Calculated properties

When H$_{2}$P$_{2}$ZrO$_{6}$ in P$\bar{3}$, #147 is calculated with HISS, the CBM effective mass is 1.09 m0.

When Bi substituting for Mo in gamma-MoC in P-6m2 (1 in 18) is calculated with vdW-DF3-opt1 (remark: doubtful: it includes the strain energy of another functional's geometry), the substitution energy is 7.44 eV.

We ran PBEsol+D3(BJ) on Ag2In2Sn in P4/mbm (remark: doubtful) and found that its near-Fermi-level density of states (DOS, window half-width ≈ 0.2 eV) is 0.466 states/eV per atom.

We ran GAM on AgNi$_{3}$PdSn in R3m, #160 and found that its near-Fermi-level density of states (DOS, window half-width ≈ 0.4 eV) is 1.168 states/eV per atom.

When a SnHg$_{3}$S$_{4}$(100) slab in I$\bar{4}$2m, #121 (d$_{slab}$ = 15.0 Å) is calculated with SG4, the electron affinity (EA) is 4.17 eV.

When AuAsS in Pca2$_{1}$, #29 is calculated with rev-vdW-DF2, the ΔH$_{f}$ is -0.11 eV/atom.

We ran SevenNet-0 (machine-learned potential) on W$_{4}$Mn in I4/m, #87 and found that its ΔH$_{f}$ is -0.12 eV/atom.

When a two-dimensional crystal of ordered PtS$_{1.5}$Se$_{0.5}$ in Cm, #8 (number of layers: 2) is calculated with optB88-vdW (remark: doubtful), the VBM depth below vacuum is 6.08 eV.

When a La$_{\mathrm{V}}$ center in paramontroseite vanadium(IV) oxide (on 1 of 8 sublattice sites) is calculated with HSE06 (remark: doubtful: the cell isn't fully relaxed), the substitution energy is -2.52 eV.

We ran r2SCAN+SOC on a hexagonal ScRuSi(10$\bar{1}$0) slab (d$_{slab}$ = 11.9 Å) (remark: doubtful: it includes the strain energy of another functional's geometry) and found that its surface energy γ is 2.32 J/m2.

When Ta5Ru6Ni in Immm is calculated with r2SCAN, the ΔH$_{f}$ is -0.36 eV/atom.

We ran HSE06 on a neutral Va$_{\mathrm{Ag}}$ center in Pd$_{6}$Ag$_{2}$B in Fm$\bar{3}$m, #225 (36-atom host supercell) (remark: doubtful) and found that its near-Fermi-level density of states (DOS, window half-width ≈ 0.4 eV) is 0.270 states/eV per atom.